Calculated properties

Calculations on a complex of niobium at the hafnium position and hydrogen in an interstitial position (Nb_Hf–Hᵢ) in monoclinic hafnium dioxide (charge +1, spin 1/2, about C1 symmetry, nucleus: H with 1 O at 0.98 Å and 1 Nb at 2.33 Å, part of the defect, 2.33 Å from the atom with the most spin) with r2SCAN on HSE06 geometries yield an isotropic ¹H HFCC a_iso of 17.8 MHz, a T(¹H) (A∥ = A_iso + 2T) of 5.32 MHz and a net spin within the atom's Voronoi cell of 0.018 electrons.

With binary-encounter-Bethe (BEB) theory on Hartree-Fock orbitals with an ωB97M-V threshold, we obtain for gaseous YCl3(PMe3) (name: trichloro(trimethylphosphine)yttrium) (remark: not checked against measurements) a total electron impact ionisation cross-section at 100 eV of 23.8 Å², a total electron impact ionisation cross-section at 200 eV of 18.5 Å², a total electron impact ionisation cross-section at 500 eV of 10.7 Å² and a total electron impact ionisation cross-section at 1000 eV of 6.41 Å².

With r2SCAN on HSE06 geometries, we obtain for bismuth at the silicon position (Bi_Si) in sinoite (disilicon dinitride oxide) (-2 charge state, S = 1/2, symmetry close to C1) (remark: this charge is never the stable one) a total net spin on bismuth atoms of 0.54 electrons, a total net spin on nitrogen atoms of 0.32 electrons, a total net spin on oxygen atoms of 0.10 electrons and a total net spin on silicon atoms of 0.04 electrons.

With r2SCAN with HSE06 band edges, we obtain for interstitial Mo in luzonite Ga3AlAs4 (space group P-43m) (an ordered alloy, in the growth that favours it most, with chemical potentials relative to the elements of -0.13 eV for Mo) (remark: a lower state may be missing; not checked against measurements) an E_form at the VBM (q = +2) of 2.43 eV, an E_form at the VBM (q = +1) of 2.79 eV, an E_form at the VBM (q = 0) of 3.62 eV and an E_form (EF at midgap) of 3.62 eV.

Calculations on an O vacancy in amorphous SnO2 (mean over sites) with DD-PBE0 (remark: a learned potential made the glass; not checked against measurements) yield a lowest single-hop vacancy migration barrier, charge +2 of 0.79 eV.

With r2SCAN molecular dynamics, we obtain for the recoil ejection of AsH from the surface of GaAs(110), with one OH on each top Ga and one H on each top As (kick along the outward normal to the group AsH as a whole, which has 3 As-Ga bonds to the surface and whose As lies 2.08 Å below the highest atom, 1.35 nm² cell at 0 K) (remark: not checked against measurements) a critical recoil energy of 8.43 eV and a ratio of the recoil energy threshold to the removal energy with atoms held fixed of 1.58.

Calculations on the band of the symmetric C-H stretch of CH3 bonded to Ru (one mode per cell) at the reacting site after the step InMe3 → InMe2* + Me* on Ru(0001) with hcp-site O at one-quarter-monolayer coverage in a (2×2) arrangement (1.0 nm² supercell) with rev-vdW-DF2 (remark: the product may have lower forms) yield an average length of the bonds undergoing the stretching vibration of 1.107 Å.

With r2SCAN+rVV10, we obtain for the reaction Si-H* + InMe3 → Si-InMe2* + CH4 (ligand exchange on a hydrogen-ended surface) on 4H-SiC(0001), with one H on each top Si atom (0.98 nm² surface cell) (remark: on the hexagonally stacked one of this polytype's two terraces) an E_HOMO (slab, vs. vacuum, after reaction, any gas product removed) of -5.97 eV, a vacuum-aligned lowest empty level of the slab after reaction and purge of any gaseous product of -3.19 eV and a change in outward dipole moment per cell from the pre-reaction to the post-reaction surface (any gaseous product removed) of 0.06 e Å.

Calculations on a shorted thin-film capacitor of wurtzite-structured Al₀.₆₇Sc₀.₃₃N(0001) with Ti-terminated TiN(111) as top and bottom electrodes (8 cation planes thick, ordered alloy with zigzag chains of the rarer cation, rock-salt TiN strained to fit the film, abrupt single-domain model, polarized from bottom to top, with one N vacancy in the layer of cation plane 6 from the bottom, one per 55 Å², neutral cell) with r2SCAN+rVV10 (remark: not checked against measurements; the electrode is strained by up to 5.6%) yield a relaxed d_min(vac–Sc) of 2.11 Å, a relaxed d_min(vac–N) of 2.94 Å and a relaxed d_min(vac–Al) of 1.89 Å.

Calculations on an O atom (bonded to 2 Ga and 1 Zn; 2.76 Å from the defect) at an O vacancy with one H 3.1 Å away (charge -1; as H on metal; the missing O was bonded to 3 Ga; the metals nearest to the vacant site are Ga at 1.6 Å, Ga at 2.3 Å, Ga at 2.6 Å, Ga at 3.0 Å and Zn at 3.2 Å) in amorphous In-Ga-Zn oxide (In:Ga:Zn = 1:4:1) with DFT-r2SCAN (remark: such values missed their lab check; a learned potential made the glass; it may ionize in a larger cell; metals trap two of the electrons, and in HSE06 such forms are almost never as stable as charge +1; includes a lasting rearrangement of the glass) yield a ¹⁷O C_Q of -5.74 MHz and an asymmetry parameter η of the electric field gradient tensor of 0.85.

Calculations on an O vacancy (charge +1; the missing O was bonded to 3 In; nearest metals In at 2.2 Å, In at 2.3 Å, In at 2.8 Å, Zn at 3.6 Å and In at 3.7 Å) in In-Ga-Zn oxide (amorphous, 10:1:1 metal atomic ratio) with HSE06 on r2SCAN geometries (remark: not checked against measurements; a learned potential made the glass; it may ionize in a larger cell; this form is never the stable one in HSE06) yield a standard deviation of the complete electron paramagnetic resonance line shape from hyperfine coupling to indium, gallium and hydrogen nuclei of 336.7 mT, a residual In, Ga and H hyperfine-induced ESR width without the dominant nucleus (SD of the full spectrum about its centre) of 105.1 mT and an effective fraction of the ~180-atom cell over which the spin is delocalised (participation ratio) of 0.049.

With G0W0@ωB97X-D3(BJ)//ωB97X-D3(BJ), we obtain for gaseous SiBr (name: bromosilylidyne radical) (remark: not checked against measurements) a binding energy of the occupied level numbered 7 from the HOMO, degenerate sets counted once of 24.5 eV.

With optB86b-vdW on r2SCAN geometries, we obtain for calcium diffusion by exchange with a vacancy in gold (space group Fm-3m) (occupying the Au lattice site, associated with a missing Au atom) (remark: the same calculation in r2SCAN missed its lab check on differences between solutes) a diffusion activation energy at the equilibrium vacancy concentration of 1.02 eV and an Ea for diffusion at constant cv of 0.40 eV.

With PBEsol on r2SCAN geometries, we obtain for Cd dissolved in Nb₄N₃ (space group I4/mmm) (Δμi ≤ 0 and vacancy E_f ≥ 0 as the only bounds on the rich limits, no limits from other compounds) (remark: the same calculation in r2SCAN missed its lab check) an activation energy for Nb-vacancy-mediated diffusion at equilibrium under Nb-rich conditions, referenced to the most stable site of 5.46 eV and a Q (V_Nb mechanism, equilibrium, N-rich, from the most stable site) of 3.42 eV.

Calculations on palladium at the gallium position (Pd_Ga) in monoclinic gallia (charge -1, spin 1, on the Ga site with 6 O at a mean 2.00 Å, about Cs symmetry, nucleus: O with 2 Ga at 1.79 Å and 1 Pd at 2.12 Å, 2.12 Å from the atom with the most spin) with DFT-HSE06 yield an a_iso(¹⁷O) of -47.5 MHz, an anisotropic part b of the ¹⁷O hyperfine interaction (A∥ = a_iso + 2b) of -5.97 MHz, an oxygen-17 quadrupole coupling constant (QCC) of 6.65 MHz, a ηQ of 0.23, a net spin within the atom's Voronoi cell of 0.071 electrons and an integrated s spin density inside the atomic PAW sphere of 0.011 electrons.

Calculations on a free-standing (001) film of 6 cation layers cut from antipolar orthorhombic (Pbca) ZrO2 (indexed on a 10.1 × 5.3 × 5.1 Å cell, with 2 HF taken up on each face per 53 Å² cell) with LDA on r2SCAN+rVV10 geometries (remark: not checked against measurements) yield a surface energy σ (mean of both faces, relative to the crystal and free HF at 0 K) of 0.2 J m⁻², an excess energy over the bulk monoclinic (P21/c) polymorph and free HF molecules at 0 K of 81.4 meV per cation and an energy of the uncleaved crystal above the bulk monoclinic phase (space group P21/c) of 26.4 meV per cation.